1. Te2Se (0 0 1) surface (space group #13): DFT-r2SCAN surface energy 0.07 J/m²
2. SrIr2O4 (1 0 1) surface (space group #11): DFT-r2SCAN surface energy 1.03 J/m²
3. GaGeSi3As (1 0 4) surface (space group #19): DFT-r2SCAN surface energy 1.10 J/m²
4. Rb2HfO3 (0 1 0) surface (space group #11): DFT-r2SCAN surface energy 0.33 J/m²
5. Fe4RuSi5 (space group P4/mmm), (105) surface, no spin: DFT-r2SCAN surface energy 1.77 J/m²
6. BaSr3In5Ga3Ge15 (11-23) surface (space group #146): DFT-r2SCAN (remark: may be polar) surface energy 0.73 J/m²
7. SrCa6Pd3O12 (1 0 -1) surface (space group #5): DFT-r2SCAN surface energy 1.28 J/m²
8. NaSrCdAlS4 (0 1 0) surface (space group #7): DFT-r2SCAN surface energy 0.27 J/m²
9. YPd2B2C (1 1 2) surface (space group #139): DFT-r2SCAN surface energy 1.31 J/m²
10. CoMn2N3 (10-13) surface (space group #164): DFT-r2SCAN surface energy 1.27 J/m²
11. RbPd2P2 (0 0 1) surface (space group #15): DFT-r2SCAN surface energy 0.34 J/m²
12. Sc15Sb17S48 (2 0 1) surface (space group #1): DFT-r2SCAN surface energy 0.42 J/m²
13. BaGa2O4 (0 1 0) surface (space group #33): DFT-r2SCAN surface energy 0.89 J/m²
14. Sb4TeSe5 (space group R3m), (0001) surface: r2SCAN+rVV10 surface energy 0.16 J/m²
15. Gd2Fe3Ni7 (space group R3m), (02-21) surface: DFT-r2SCAN surface energy 1.82 J/m²
16. SiO2 (1 1 -1) surface (space group #5): DFT-r2SCAN (remark: may be polar) surface energy 1.79 J/m²; vs observed: SiO2 (phase not stated): mean surface energy = 0.3 J/m²
17. Sc2TiB4S (0001) surface (space group #187): DFT-r2SCAN surface energy 1.66 J/m²
18. Pt2TiO6 (0001) surface (space group #162): r2SCAN+U (remark: may be polar) surface energy 2.53 J/m²
19. ScZrNi4B4C2 (space group P4/mmm), (111) surface, no spin: DFT-r2SCAN surface energy 1.98 J/m²
20. In4GaN5 (2 0 1) surface (space group #4): r2SCAN+rVV10 surface energy 1.70 J/m²
21. TlCuHfS3 (1 0 0) surface (space group #62): DFT-r2SCAN surface energy 0.32 J/m²
22. In4ZrTiSe10 (0 1 1) surface (space group #1): r2SCAN+rVV10 (remark: perhaps lowered by a distortion) surface energy 0.37 J/m²
23. XeF2 (1 1 1) surface (space group #139): r2SCAN+rVV10 surface energy 0.19 J/m²
24. Ta3WOs (1 0 5) surface (space group #107): DFT-r2SCAN surface energy 3.01 J/m²
25. Mo3Ir (space group Pm-3n), (100) surface: DFT-r2SCAN surface energy 3.00 J/m²
26. SrBrF3 (11-22) surface (space group #187): DFT-r2SCAN surface energy 0.36 J/m²
27. Hf3CuBe2Ge3 (30-32) surface (space group #189): DFT-r2SCAN surface energy 1.83 J/m²
28. Na2SnGeI3Br3 (11-23) surface (space group #146): r2SCAN+rVV10 surface energy 0.22 J/m²
29. TlNbI3Br3 (10-11) surface (space group #146): r2SCAN+rVV10 (remark: may be polar) surface energy 0.18 J/m²
30. Mg2Cd2InAsSe4 (space group R3m), (11-23) surface: DFT-r2SCAN surface energy 0.56 J/m²
31. Si2ON2 (1 1 0) surface (space group #60): DFT-r2SCAN surface energy 2.01 J/m²
32. half-Heusler LuPtSb (2 1 0) surface (space group #216): DFT-r2SCAN surface energy 1.40 J/m²